First-principles data

Task: estimate the DFT (r2SCAN) result for tetragonal perovskite PbVO3 (start: r²SCAN).
Answer: band gap of the r2SCAN run from which G0W0 starts 1.17 eV

Q: What does r2SCAN+rVV10 give for zircon-type holmium orthovanadate?
A: The mean electron effective mass is 1.21 m_e.

Task: estimate the DFT (r2SCAN) result for Cu2CdGeSeS3 (Cm).
Answer: calculated least direct gap 0.61 eV

Q: What does DFT (r2SCAN) give for Sc22Ge20B (I4mm) (spin polarisation off)?
A: The formation energy is -0.86 eV/atom.